Simulation summary

Compound, Symmetry, System, Functional, Remark, Calculated band gap [eV], measured
Ta2O5 (tantalum(V) oxide), "C2/m, no. 12", under an applied pressure of 3 GPa, B1WC, -, 3.41, Ta2O5 (phase not stated) at ambient pressure: band gap = 4.0 eV (approximate)
Li7TaO6, R3, +2.4% uniaxial strain along [0001], QSGW, -, 8.19, -
Al2MgSe4, "I-42m, no. 121", +3% (001) biaxial strain, HSE06 hybrid DFT, -, 2.92, -
Sn3CdS4, "P4/mmm, no. 123", -, HSE06 hybrid DFT, -, 0.00, -
InLa3Mg2, "P4/mmm, no. 123", -, r2SCAN meta-GGA, -, 0.00, -
Ga2Sc2YN5, "I4/mmm, no. 139", in the YSc2In2N5 lattice, LAK, doubtful: the gap is so narrow that the bands may be crossed or inverted, 0.11, -
PtMo3Ta4, "Pmmm, no. 47", -, HSE06 hybrid DFT, -, 0.00, -
SrHfSe3 (strontium hafnium selenide), "P-1, no. 2", -, optPBE-vdW, -, 0.42, -